{"formula": "Mo(C2H5)F3* → Mo(C2H5)F2* + F* on Mo(110)", "xc": "rev-vdW-DF2", "remark": "this method missed its lab check; the saddle has no imaginary mode on a rigid slab", "intrinsic activation energy of the surface step, from the adsorbed reactant [eV]": 0.45}
{"formula": "the reaction Ru(CH3CH)Cp(CO)2* → RuCp(CO)2* + CH3CH* on Ru(10-11)", "xc": "rev-vdW-DF2", "remark": "this method missed its lab check; the barrier may be far too high, as the path may not begin at the reactant's lowest pose", "intrinsic activation energy of the surface step, from the adsorbed reactant [eV]": 0.63}